Computed values

r2SCAN+rVV10 on rescaled r2SCAN geometries run on W (space group Pm-3n), interstitial B, most stable site, B next to 7 W, B taken from α-rhombohedral B (remark: the same calculation in r2SCAN missed its lab check on heats of solution) finished: E_sol (no ZPE) = 1.91 eV
RPBE on rescaled r2SCAN geometries run on NbAl3 (space group I4/mmm), interstitial He, under 1 bar of He, if no compound forms (remark: not checked against measurements) finished: log10 of the helium solubility (atoms per host atom) at 100 °C = -59.0, log10 of the helium solubility (atoms per host atom) at 400 °C = -35.7, log10 of the helium solubility (atoms per host atom) at 800 °C = -24.9
r2SCAN+rVV10 run on a Si dangling bond (backed by two O and one Si) near the interface of SiO2 on Si(111), 1.4 Å into the amorphous SiO2 from interface 1, total charge 0, reaction: Si-H + H′2 → Si-H′ + HH′ (remark: one path at one site in one model; the same calculation in HSE06 missed its lab check) finished: forward barrier height = 2.02 eV, back-reaction barrier, Eb,rev = 2.02 eV, reaction energy, ΔE = 0.00 eV
rev-vdW-DF2 run on an adlayer of NH3 on Al-terminated Ni2Al3(10-11), 1.21 nm² cell finished: work function at an adsorbate density of 8.3 nm⁻² = 2.43 eV, layer-averaged Bader charge of the adsorbates at a surface density of 8.3 nm⁻² = -0.29 e
r2SCAN+rVV10 run on PtSSe (S-Pt-Se from the bottom) on SnS2 bilayer in AbC AbC stacking, anion positions in capital letters, lowest plane first, strained to remove the lattice mismatch (remark: not checked against measurements) finished: valence band maximum with respect to the top-side vacuum level, at 0.28 of the Γ→K distance = -5.688 eV, fraction of the VBM state localized on layer 1 from the bottom = 13 %, fraction of the VBM state localized on layer 2 from the bottom = 87 %, conduction band edge at M with respect to the vacuum level above the slab = -4.555 eV, layer-projected weight of the conduction band minimum (CBM) on layer 1 from the bottom = 94 %, layer-projected weight of the conduction band minimum (CBM) on layer 2 from the bottom = 6 %
HSE run on an O vacancy with added H near the interface of amorphous La2O3 on amorphous SiO2, 0.3 Å into the amorphous SiO2 from interface 1 (remark: one site in one model; the passivant doesn't stay bonded at the defect; includes a wider rearrangement of the stack; an unsure charge correction; its depth differs with its charge; not checked against measurements) finished: binding energy of H relative to a free H atom (positive if bound), Fermi level at the VBM of amorphous La2O3 = 4.48 eV
HSE run on wurtzite AlN (space group P6_3mc), Hf_Al–Si_Al, charge +1, spin 1/2, about C1 symmetry, nucleus: Al with 4 N at 1.87 to 1.95 Å, 3.26 Å from the atom with the most spin (remark: sensitive to the k-mesh; rough, as it's sensitive to the k-mesh; the isotropic part lacks core polarization) finished: isotropic hyperfine parameter a for ²⁷Al = 13.5 MHz, ²⁷Al dipolar hyperfine coupling b (A∥ = a_iso + 2b) = 1.25 MHz
r²SCAN run on Ti2AlN (space group P6_3/mmc), vacancy-mediated In diffusion, on the Al sublattice, in a pair with one Al vacancy finished: indium Bader net charge in the minimum-energy state = -1.19 e, magnetic moment of In in the lowest-energy state = 0.01 Bohr magnetons, defect relaxation volume in the ground state = 4.9 Å^3, shortest In-Ti distance in the lowest-energy state = 2.82 angstrom, shortest In-Al distance in the lowest-energy state = 2.98 angstrom
DLPNO-CCSD(T)/CBS//B3LYP-D4 plus ωB97M-V/SMD solvation run on oxidation of the Si-Si bond in the silicon cluster model SiHF2-SiH3 by aqueous H2O2/HF, 3 extra explicit H2O, preassociated etchant at 1 mol/L, multistep oxidation (remark: this method missed its lab check) finished: Gibbs free energy of activation ΔG‡ at 25 °C for the greatest climb from the reactants or any previously reached minimum = 62.7 kJ/mol, log10 k (Eyring, per bond, k in s⁻¹, 25 °C, 1 M preassociated etchant) = 1.8
DD-RSH-CAM run on rhombohedral BaTiO3 (space group R3m), Ir_Ti (remark: spin-orbit coupling matters here, and is left out; less sure for a partly filled d or f shell; a charge may not be stable) finished: (0/+1) thermodynamic transition level above the valence band edge = 2.31 eV, (0/+1) thermodynamic transition level below the conduction band edge = 2.88 eV, (-1/0) thermodynamic transition level above the valence band edge = 2.41 eV, (-1/0) thermodynamic transition level below the conduction band edge = 2.79 eV
GGA-PBEsol run on (Mg, V)-codoped AlN in the rocksalt structure (25% and 12.5% of cation sites, respectively), σ = 0, single SQS configuration, Al30Mg12V6N48 (remark: the same calculation in r2SCAN+rVV10 missed its lab check) finished: total energy relative to the wurtzite structure = 51.3 meV per formula unit
RPBE//rev-vdW-DF2 run on SiCl4 adsorbed on Ni-terminated δ-Ni2Si(100) (axes b < a < c) precovered with 15.3 Si per nm², 1.05 nm² cell (remark: the same calculation in rev-vdW-DF2 missed its lab check on clean surfaces) finished: adsorption energy, with more negative values meaning stronger binding = 0.27 eV